DFT results

crystal, space group, case, theory, remark, result
TaNb3P4, "Pmm2, No. 25", -, GGA-PBE, -, shear modulus (Hill average) 107.8 GPa; Young's modulus (Hill average) 272.5 GPa; Poisson's ratio (Hill average) 0.263; longitudinal speed of sound in a polycrystal 6.652 km/s; transverse speed of sound in a polycrystal 3.771 km/s; elastic Debye temperature 495.7 K
CePdGa6, "P4/mmm, No. 123", -1% biaxial strain in the (100) plane, GGA-PBEsol, "doubtful: the average over energy may be far from the value at the Fermi level itself, and can even change the other way", density of states within about 0.2 eV of the Fermi level 0.839 states/eV per atom